Calculated properties

- aqueous cleavage of the Sb-O bond of Sb(OH)2-OSb(OH)2 (a cluster model of the native oxide of a III-V compound of Sb) by OH⁻, 3 extra explicit H2O, [etchant] = 1 M, associative pathway: ωB97M-V/C-PCM//B3LYP-D4 (remark: this method missed its lab check; the change with temperature is unreliable) log10 of the Eyring rate constant per bond (s⁻¹) at 80 °C and 1 M etchant 8.5
- gas-phase dissociation SiH(OMe) → Si(OMe) + H: ωB97M-V//ωB97X-D3(BJ) (remark: not checked against measurements) bond dissociation energy (BDE) at 0 K 3.22 eV
- the aqueous cleavage of the Si-Si bond of SiHF2-SiH3 (a cluster model of silicon) by HF2⁻, 3 further explicit waters, etchant at 1 mol/L, associative path: ωB97M-V/SMD//B3LYP-D4 (remark: this method missed its lab check) electronic energy of the third intermediate relative to the separated reactants (with the bond broken and a new group on the center) -39.4 kJ/mol, electronic energy of the fourth transition state relative to the separated reactants (2 H transfers) -36.5 kJ/mol, ΔE_elec of the product complex vs. separated reactants -200.2 kJ/mol
- the gas-phase dissociative ionization e⁻ + C2F3I → CF2CI + F⁺ + 2 e⁻, parent molecule: trifluoroiodoethylene: B2GP-PLYP-D3(BJ)//ωB97X-D3(BJ) (remark: this method's mean absolute error is over its lab check's limit) thermodynamic threshold energy at 0 K 22.20 eV
- magnesium oxide, silver substitutional on magnesium, in the q = -1 charge state: r2SCAN meta-GGA off-center displacement of Ag 0.00 Å
- clean Si(100)-p(2×2) surface with asymmetric dimers, O atom (bonded to C, and to Si of the surface) of intact adsorbed HCHO, surface concentration Γ = 0.85 nm⁻²: r2SCAN+rVV10 oxygen–carbon bond length 1.46 Å, d(O–Si_surf) 1.68 Å, height relative to the topmost heavy atom of the surface before adsorption 1.3 Å
- reaction SnCl3Br⁺(g) → SnCl2Br⁺(g) + Cl(g): ωB97M-V//ωB97X-D3(BJ) (remark: not checked against measurements) fragmentation energy at 0 K 1.25 eV
- gas-phase reaction Hf(OiPr)4 + HF → HfF(OiPr)3 + iPrOH: transition-state theory on r2SCAN-D4//PBE0-D3(BJ) (remark: not checked against measurements; the saddle lies below the separated products; the reactants first form a complex; the barrier from the reactants' complex may be much higher) log10 of the effective first-order rate constant in s⁻¹ for 100 Pa of coreactant at 200 °C 6.9, log10 of the effective first-order rate constant in s⁻¹ for 100 Pa of coreactant at 300 °C 5.9, log10 of the effective first-order rate constant in s⁻¹ for 100 Pa of coreactant at 400 °C 5.2
- single cobalt adatom on cobalt (0001) with germanium on a quarter of the top-layer lattice sites: transition-state theory on RPBE (remark: not checked against measurements; the added element's arrangement is assumed; the prefactor is assumed, and may be tenfold off) Γex per path for adatom exchange with a surface atom at 25 °C 0.00066 s⁻¹, Γex per path for adatom exchange with a surface atom at 100 °C 0.86 s⁻¹, Γex per path for adatom exchange with a surface atom at 250 °C 3100 s⁻¹, Γex per path for adatom exchange with a surface atom at 400 °C 290000 s⁻¹
- F on O's site in amorphous In-Ga-Zn oxide (In:Ga:Zn = 1:1:4), at an O site originally bonded to Ga at 1.82 Å, Zn at 1.89 Å, Zn at 1.92 Å: HSE06 hybrid DFT (remark: a learned potential made the glass; not checked against measurements; one site in one model) transition level ε(1+/1−) measured down from the CBM -1.15 eV
- Al(111) (clean surface), Al atom (bonded to 3 Cl, and to Al of the surface) of intact adsorbed AlCl3, surface concentration Γ = 0.91 nm⁻²: PBEsol ΔSCF on r2SCAN+rVV10 geometries (remark: its lab check passed, but had no case like this) aluminum 2p3/2 electron binding energy below the Fermi level after calibration against a single experimental peak 73.92 eV, XPS chemical shift of Al 2p3/2 from the substrate component 1.28 eV
- B-doped wurtzite Al0.67Sc0.33N with B on 16.7% of cation sites, (0001) film, in-plane biaxial strain +3%, a single quasi-random Al24Sc16B8N48 configuration: DFT (PBEsol) (remark: not checked against measurements) static dielectric tensor component ε11 = ε22 at constant strain (3 ∥ c) 12.20, static dielectric constant along c at fixed strain 20.83
- β-Si3N4(0001) with 6.0 OH and 6.0 NH per nm², carrying the product of Ru(dmbd)(CO)3 → Ru(dmbd)(CO)2* + CO, reaction Ru(dmbd)(CO)2* + H2 → RuH(CO)2(dmbd·H)*, 1.50 nm² supercell: ωB97M-V//r2SCAN+rVV10 (remark: not checked against measurements; a lower path may exist; the saddle may be that of another motion; the slab has a lower form) surface reaction barrier starting from the adsorbed state 0.88 eV, ETS relative to the separated reactants 0.79 eV
- iridium (Fm-3m), freestanding 0.68 nm (110) film, 5 atomic planes, ordered array of 9.5 H adatoms per nm² on the upper surface, at 300 K, current flow in the [1-10] direction, resolved by projecting onto atom-centered spheres: r2SCAN meta-GGA (remark: magnetic here, unlike the bulk, perhaps spuriously; functionals differ widely on its moments) ballistic conductance projected onto the H adsorbate, normalized to the total 0.3 %, relative contribution of atomic layer 1 from the top to the ballistic conductance 21.9 %, relative contribution of atomic layer 2 from the top to the ballistic conductance 21.6 %, relative contribution of atomic layer 3 from the top to the ballistic conductance 14.3 %, relative contribution of atomic layer 4 from the top to the ballistic conductance 18.6 %, relative contribution of atomic layer 5 from the top to the ballistic conductance 23.3 %
- polar orthorhombic (space group No. 29) Hf0.5Zr0.5O2 co-substituted with Y (6.25% of cation sites) and Ga (6.25% of cation sites) plus compensating O-site vacancies (3.12% of O sites), relaxed lattice parameters and positions (zero stress), one Hf14Zr14Y2Ga2O62 SQS, no configurational averaging: r2SCAN+rVV10 crystal density 7.823 g/cc, effective polar phonon frequency 290 cm-1
- a-HfO2 with a surface OH coverage of 6.7 per nm², reaction [C4H9S]* + Hf(NEtMe)4 → NEtMe* + [C4H9S]Hf(NEtMe)3 (Hf(NEtMe)4 = tetrakis(ethylmethylamido)hafnium) at a full inhibitor layer of butanethiol (bound by BuSH + OH* → C4H9S* + H2O; 3.3 per nm²), less one molecule per cell,, 1.19 nm² supercell: ωB97M-V//r2SCAN+rVV10 (remark: not checked against measurements; an unconfirmed saddle; one patch of a glass that a learned potential made) ETS relative to the separated reactants 0.19 eV, surface reaction barrier starting from the adsorbed state 1.51 eV
- SrAg2Si2 (I4/mmm): r2SCAN meta-GGA (remark: not checked against measurements) total Fermi surface area, summed over both spins 19.8 Å⁻², average carrier speed at the Fermi level 9.05 ×10⁵ m/s, Fermi-level DOS per atom 0.276 states/(eV atom)
- the gas-phase reaction Al(N(CH3)2)3 → AlH(N(CH3)2)2 + CH3NCH2: optB88-vdW//PBE0-D3(BJ) (remark: not checked against measurements) enthalpy of reaction at 298 K 154.8 kJ/mol
- rubidium–platinum neutral-atom pair in isolation, lowest state found, V(r)/(Z_1Z_2e²/4πε_0r): scalar-relativistic r2SCAN (remark: not checked against measurements; lacks spin-orbit coupling, which matters here) interatomic screening function at 1.1 Å separation 0.00387, interatomic screening function at 1.2 Å separation 0.00265, interatomic screening function at 1.3 Å separation 0.00181, interatomic screening function at 1.4 Å separation 0.00121, interatomic screening function at 1.5 Å separation 0.000791, interatomic screening function at 1.6 Å separation 0.000495
- Te-doped 3C-SiC (F-43m, 7.6×10²⁰ cm⁻³, 1.56% of Si sites substituted), periodic dopants in the neutral charge state, lattice vectors of the r2SCAN-relaxed undoped host, spin-orbit effects omitted: LAK on r2SCAN geometries (remark: not checked against measurements) EF − E_CBM 0.588 eV
- gaseous Ru(CNMe), name: (methyl isocyanide)ruthenium: ωB97M-V//ωB97X-D3(BJ) (remark: the singlet is spin-contaminated, so the true gap is probably about twice this) ΔE(triplet → singlet) excluding zero-point energy 0.29 eV
- a-HfO2/a-InGaZn4O7 interface with a nearby oxygen vacancy, site in the amorphous InGaZn4O7 film, 0.6 Å off interface 1, bonds to 1 gallium, 1 hafnium and 1 zinc: r2SCAN meta-GGA (remark: one site in one model; one charge is only metastable; a nearby site is lower; a lower state of another sort isn't counted; includes a wider rearrangement of the stack; not converged with the cell's size; a lower structure may be missing; the same calculation in HSE06 missed its lab check) ε(+2/+1) − E_VBM, a-InGaZn4O7 2.33 eV
- gaseous BBrI, name: bromoiodoboron: CCSD(T)//ωB97X-D3(BJ) (remark: not checked against measurements) vertical ionization potential 8.02 eV, AEA 1.85 eV, vertical detachment energy of the anion 2.65 eV
- breakdown of CC(O)C(O)O already adsorbed on copper (111) into CCO* and CO2*: r2SCAN+rVV10//rev-vdW-DF2 (remark: the same calculation in rev-vdW-DF2 missed its lab check) activation energy from the adsorbed reactant 0.11 eV
- freestanding (010) film of orthorhombic TiO2 (brookite, space group Pbca) with a thickness of 7 cation layers, Miller indices referred to a 9.2 × 5.4 × 5.1 Å cell, clean surface: r2SCAN+rVV10 (remark: not checked against measurements) γ_surf (mean of both faces) 1.28 J/m2, absolute electrostatic potential energy difference between the vacuum regions on either side of the slab 0.01 eV
- one carbon atom introduced into the amorphous TaN structure, avg. over cells, w/o ZPE: r2SCAN meta-GGA (remark: not checked against measurements; a most stable site has a host atom moved to another place, and a lower one may have been missed; a learned potential made the glass) solution energy at the most stable site (per atom, from diamond) -0.51 eV
- TiC (Fm-3m), (311) surface, 15.7 Å slab, relaxed in the 1×1 cell, cut between atomic planes 0.65 Å apart, with C outermost on one side and Ti on the other, on the side cut with C outermost, for the outermost C atom: r2SCAN meta-GGA (remark: may depend on the slab's thickness; r2SCAN probably overstates the clean faces' magnetism) out-of-plane displacement Δz from the bulk site (positive outward) -0.37 Å, displacement parallel to the surface from the ideal bulk site 1.80 Å, QTAIM atomic charge -0.74 e, closest C–C separation 1.356 Å, atomic moment μat 0.00 μ_B
- monoclinic ZrO2(-111), hydroxylated (4.5 bridging OH per nm²), reaction C2H3O2* + H2O → AcOH + OH* at a full inhibitor layer of acetic acid (bound by AcOH + OH* → C2H3O2* + H2O; 4.5 per nm²), at a gas pressure of 10 Pa, in a 1.33 nm² simulation cell: transition-state theory on optB88-vdW//r2SCAN+rVV10 (remark: r2SCAN+rVV10 missed its lab check on layers' densities and losses; a higher saddle may lie on the way; the saddle may be that of another motion) Arrhenius activation energy of the reaction from the adsorbed state at 250 °C 1.37 eV, log10 of the surface reaction rate constant relative to the adsorbed state, k in s⁻¹, T = 250 °C -0.4, decadic logarithm of the reverse reaction rate constant, k in s⁻¹, at 250 °C 11.5, log10 of the reaction probability per surface collision at 250 °C -8.6
- the gas-phase reaction cyclo[C(CH2CH3)(SiH3)CHCHCHCH] → cyclo[CH(CH2CH3)CHCHCHCH] + SiH2: transition-state theory on ωB97M-V//PBE0-D3(BJ) with Lindemann falloff (remark: this method missed its lab check on main-group rates) common logarithm of the gas-phase rate coefficient in s⁻¹ at 300 °C, N2 pressure 100 Pa -12.8
- Zr4Al3 (P6/mmm), exchange of a host Al atom with a neighboring Al vacancy, jump vector (0.5, 0.5, 0) in fractional coordinates, jump length 2.72 Å: LAK + a wind-force scattering model (remark: the same calculation in r2SCAN missed its lab check; its sign is often wrong in transition metals) electron-wind parameter K = ρZ_wind for I ∥ jump vector, counted negative when the wind drives the atom along the electron flow 32 μΩ-cm
- a-SiO2/a-InGaZnO4 interface with a nearby oxygen vacancy, site in the amorphous InGaZnO4 film, 5.4 Å off interface 1, bonds to 2 gallium, 1 indium and 1 zinc: TASK (remark: one site in one model; shallow levels aren't counted; a lower structure may be missing) lowest-formation-energy charge state with the Fermi level at the valence band edge of amorphous InGaZnO4 2 e, stable charge state at the CBM of amorphous InGaZnO4 0.00 e
- 4H-SiC (P63mc), interstitial Ir, in its lowest form at each charge: HSE06 hybrid DFT (remark: not checked against measurements) lowest principal value of the elastic dipole tensor for q = +1, EF = E_VBM (positive = expansive) 24.9 eV, middle principal elastic dipole moment at charge +1, Fermi level at VBM (sign convention: positive expands the crystal) 31.3 eV, P_max(q = +1, EF = E_VBM), largest eigenvalue of the elastic dipole tensor (positive = expansion) 33.7 eV